Ni₃Sn₄ (R-3m, No. 166); r2SCAN; lattice vibrational free energy at 50 K 26 meV atom⁻¹; lattice vibrational free energy at 100 K 22 meV atom⁻¹; lattice vibrational free energy at 200 K 1 meV atom⁻¹; lattice vibrational free energy at 298 K -32 meV atom⁻¹; lattice vibrational free energy at 600 K -175 meV atom⁻¹; lattice vibrational free energy at 1000 K -425 meV atom⁻¹
Zr₅Te₄ (I4/m, No. 87); r2SCAN; lattice vibrational free energy at 50 K 26 meV atom⁻¹; lattice vibrational free energy at 100 K 21 meV atom⁻¹; lattice vibrational free energy at 200 K -1 meV atom⁻¹; lattice vibrational free energy at 298 K -34 meV atom⁻¹; lattice vibrational free energy at 600 K -179 meV atom⁻¹; lattice vibrational free energy at 1000 K -431 meV atom⁻¹
alpha-Ti₂Se; r2SCAN; lattice vibrational free energy at 50 K 39 meV atom⁻¹; lattice vibrational free energy at 100 K 38 meV atom⁻¹; lattice vibrational free energy at 200 K 24 meV atom⁻¹; lattice vibrational free energy at 298 K 1 meV atom⁻¹; lattice vibrational free energy at 600 K -111 meV atom⁻¹; lattice vibrational free energy at 1000 K -319 meV atom⁻¹
NbO (Pm-3m); r2SCAN; lattice vibrational free energy at 50 K 60 meV atom⁻¹; lattice vibrational free energy at 100 K 59 meV atom⁻¹; lattice vibrational free energy at 200 K 50 meV atom⁻¹; lattice vibrational free energy at 298 K 33 meV atom⁻¹; lattice vibrational free energy at 600 K -57 meV atom⁻¹; lattice vibrational free energy at 1000 K -232 meV atom⁻¹
NaYP₂O₇ (P2₁, No. 4); r2SCAN; lattice vibrational free energy at 50 K 88 meV atom⁻¹; lattice vibrational free energy at 100 K 86 meV atom⁻¹; lattice vibrational free energy at 200 K 76 meV atom⁻¹; lattice vibrational free energy at 298 K 61 meV atom⁻¹; lattice vibrational free energy at 600 K -20 meV atom⁻¹; lattice vibrational free energy at 1000 K -179 meV atom⁻¹
MoTe2 (P21/m); r2SCAN+rVV10; lattice vibrational free energy at 50 K 27 meV atom⁻¹; lattice vibrational free energy at 100 K 22 meV atom⁻¹; lattice vibrational free energy at 200 K 1 meV atom⁻¹; lattice vibrational free energy at 298 K -32 meV atom⁻¹; lattice vibrational free energy at 600 K -177 meV atom⁻¹; lattice vibrational free energy at 1000 K -428 meV atom⁻¹
PtP₂ (Pnnm, No. 58); r2SCAN; lattice vibrational free energy at 50 K 56 meV atom⁻¹; lattice vibrational free energy at 100 K 54 meV atom⁻¹; lattice vibrational free energy at 200 K 45 meV atom⁻¹; lattice vibrational free energy at 298 K 27 meV atom⁻¹; lattice vibrational free energy at 600 K -66 meV atom⁻¹; lattice vibrational free energy at 1000 K -247 meV atom⁻¹
(VO)₂F₄·3H₂O (C2/c, No. 15); r2SCAN+U+rVV10; lattice vibrational free energy at 50 K 154 meV atom⁻¹; lattice vibrational free energy at 100 K 153 meV atom⁻¹; lattice vibrational free energy at 200 K 146 meV atom⁻¹; lattice vibrational free energy at 298 K 133 meV atom⁻¹; lattice vibrational free energy at 600 K 66 meV atom⁻¹; lattice vibrational free energy at 1000 K -69 meV atom⁻¹
SmNiGa₂ (Cmmm, No. 65); r2SCAN; lattice vibrational free energy at 50 K 27 meV atom⁻¹; lattice vibrational free energy at 100 K 22 meV atom⁻¹; lattice vibrational free energy at 200 K 1 meV atom⁻¹; lattice vibrational free energy at 298 K -32 meV atom⁻¹; lattice vibrational free energy at 600 K -175 meV atom⁻¹; lattice vibrational free energy at 1000 K -425 meV atom⁻¹
SCl2 (P212121); r2SCAN+rVV10; lattice vibrational free energy at 50 K 34 meV atom⁻¹; lattice vibrational free energy at 100 K 28 meV atom⁻¹; lattice vibrational free energy at 200 K 5 meV atom⁻¹; lattice vibrational free energy at 298 K -29 meV atom⁻¹; lattice vibrational free energy at 600 K -173 meV atom⁻¹; lattice vibrational free energy at 1000 K -423 meV atom⁻¹
V₃O₇ (C2/c, No. 15); r2SCAN+U; lattice vibrational free energy at 50 K 78 meV atom⁻¹; lattice vibrational free energy at 100 K 77 meV atom⁻¹; lattice vibrational free energy at 200 K 69 meV atom⁻¹; lattice vibrational free energy at 298 K 55 meV atom⁻¹; lattice vibrational free energy at 600 K -23 meV atom⁻¹; lattice vibrational free energy at 1000 K -180 meV atom⁻¹
Mg₃Se₂S (Cc, No. 9); r2SCAN+rVV10; lattice vibrational free energy at 50 K 39 meV atom⁻¹; lattice vibrational free energy at 100 K 36 meV atom⁻¹; lattice vibrational free energy at 200 K 19 meV atom⁻¹; lattice vibrational free energy at 298 K -7 meV atom⁻¹; lattice vibrational free energy at 600 K -128 meV atom⁻¹; lattice vibrational free energy at 1000 K -348 meV atom⁻¹